orthorhombic Hf0.5Zr0.5O2(100) on amorphous SiO2, Hf atom (bonded to 6 O at 2.10 to 2.20 Å; 2.1 Å from the defect's centre; 3.6 Å into the orthorhombic Hf0.5Zr0.5O2 from the interface) at an O vacancy (charge 0; 4.5 Å into the orthorhombic Hf0.5Zr0.5O2 from the interface) in a stack
functional: PBEsol ΔSCF on HSE06 geometries
remark: atoms' shifts narrowly missed their lab check; one small model of the interface; the alloy is an ordered stand-in; the frozen core made Hf's shifts 21% too large in test molecules
core-level Hf 4f binding-energy shift (relative to the same atom without the defect): -0.31 eV
initial-state part of the Hf 4f shift (relative to the same atom without the defect): 0.12 eV
final-state (screening) part of the Hf 4f shift (relative to the same atom without the defect): -0.43 eV

monoclinic HfO2 in P21/c, No. 14, Sr–vacancy defect pair (Sr_Hf–V_O), charge 0, on the O site with 3 Hf at 2.04 to 2.14 Å, atom: Hf with 6 O at 2.02 to 2.15 Å, 2.3 Å from the defect
functional: r²SCAN ΔSCF
remark: such values missed their lab check, which had only other elements; the frozen core may make Hf's shifts 10 to 20% too large
core-level Hf 4f binding-energy shift (relative to the perfect crystal): 0.29 eV
initial-state part of the Hf 4f shift (relative to the perfect crystal): 0.28 eV
final-state (screening) part of the Hf 4f shift (relative to the perfect crystal): 0.01 eV